DFT results

Pm-3m CoGa(110) on Fm-3m MgO(100) by r2SCAN+rVV10 -> shortest interatomic distance across the interface 2.40 Å, interface dipole 1.58 eV
Nb (110) (Im3̄m)/Te (101̄0) (P3₁21) by r2SCAN+rVV10 -> shortest interatomic distance across the interface 2.67 Å, interface dipole -0.0298 eV
Cmcm Hf3AlN(001) on P-3m1 CaMg2Sb2(0001) by r2SCAN+rVV10 -> shortest interatomic distance across the interface 2.65 Å, interface dipole 0.813 eV
FeCo (110) (Pm3̄m)/AlP (110) (F4̄3m) by r2SCAN+rVV10 -> shortest interatomic distance across the interface 2.33 Å, interface dipole 0.626 eV
Fm-3m HfN(100) on Pnma YScO3(001) by r2SCAN+rVV10 -> shortest interatomic distance across the interface 2.04 Å, interface dipole -0.302 eV
YB₂ (101̄0) (P6/mmm)/Cd₂GeAs₄ (100) (Pnma), coincidence cell 2 by r2SCAN+rVV10 -> shortest interatomic distance across the interface 1.98 Å, interface dipole 0.663 eV
RuAl (100) (Pm3̄m)/Bi₂Se₃O₁₀ (111̄) (C2/c) by r2SCAN+rVV10 -> shortest interatomic distance across the interface 1.91 Å, interface dipole -0.202 eV
Sb₂Te₃ (0001) (R3̄m)/B (101̄1) (R3̄m) by r2SCAN+rVV10 -> shortest interatomic distance across the interface 2.29 Å, interface dipole -0.691 eV
Nb₂Se (100) (C2/m)/BaAgSb (101̄2) (P6₃/mmc) by r2SCAN+rVV10 -> shortest interatomic distance across the interface 2.84 Å, interface dipole 0.665 eV
Ag (100) (Fm3̄m)/Al₂O₃ (100) (C2/m) by r2SCAN+rVV10 -> shortest interatomic distance across the interface 2.69 Å, interface dipole 1.08 eV
Fd-3m TiW(100) [bcc (100)] on P3221 SiO2(01-11) by r2SCAN+rVV10 -> shortest interatomic distance across the interface 1.95 Å
Fm-3m Cu(100) on P-3m1 CaMg2Sb2(0001), fit 3 by r2SCAN+rVV10 -> shortest interatomic distance across the interface 2.46 Å, interface dipole 1.33 eV
Ca (111) (Fm3̄m)/KErS₂ (0001) (R3̄m) by r2SCAN+rVV10 -> shortest interatomic distance across the interface 4.32 Å, interface dipole 1.04 eV
Ag (111) (Fm3̄m)/HfSe₂ (0001) (P3̄m1) by r2SCAN+rVV10 -> shortest interatomic distance across the interface 2.78 Å, interface dipole -0.448 eV
Yb (110) (Fm3̄m)/HgCdTe₂ (112) (P4̄m2) [zincblende (110)], coincidence cell 2 by r2SCAN+rVV10 -> shortest interatomic distance across the interface 2.94 Å, interface dipole -1.25 eV
Ba₄As₂O (001) (I4/mmm)/SiO₂ (001) (I4̄2d), coincidence cell 3 by r2SCAN+rVV10 -> shortest interatomic distance across the interface 2.30 Å, interface dipole -2.35 eV
NbAs₂ (101̄) (C2/m)/CaCN₂ (011̄2) (R3̄m) by r2SCAN+rVV10 -> shortest interatomic distance across the interface 2.60 Å, interface dipole 1.02 eV
Ni₂Si (001) (Pnma)/BaCl₂ (100) (Pnma) by r2SCAN+rVV10 -> shortest interatomic distance across the interface 2.22 Å, interface dipole 0.349 eV
Ni₃S₂ (101̄1) (R32)/BaAgP (101̄0) (P6₃/mmc) by r2SCAN+rVV10 -> shortest interatomic distance across the interface 2.27 Å, interface dipole 0.810 eV
VH₂ (111) (Fm3̄m)/TiO₂ (101) (I4₁/amd) by r2SCAN+rVV10 -> shortest interatomic distance across the interface 1.97 Å, interface dipole -0.613 eV
Pnma TiSi(001) on I41/a BaMoO4(112), fit 2 by r2SCAN+rVV10 -> shortest interatomic distance across the interface 1.77 Å, interface dipole 0.626 eV
FeBO₃ (101̄1) (R3̄c)/BeF₂ (101̄0) (P3₁21) by r2SCAN+rVV10 -> shortest interatomic distance across the interface 1.63 Å, interface dipole -1.42 eV
R-3c Ga2O3(0001) on Fd-3m Si(111) by r2SCAN+rVV10 -> shortest interatomic distance across the interface 1.73 Å
Fe₃Si (110) (Fm3̄m)/CoCr₂O₄ (110) (Fd3̄m) by r2SCAN+rVV10 -> shortest interatomic distance across the interface 1.92 Å, interface dipole -0.0297 eV